First-principles data

With r²SCAN on HSE06 geometries, we obtain for Rh on Zr's site in monoclinic ZrO2 in P21/c (charge +2, spin 3/2, about C1 symmetry, nucleus: Zr with 7 O at 2.03 to 2.29 Å, 3.8 Å from the atom with the most spin) (remark: not checked against measurements; a lower, rearranged state exists) a quadrupole coupling eQVzz/h of ⁹¹Zr of -42.8 MHz.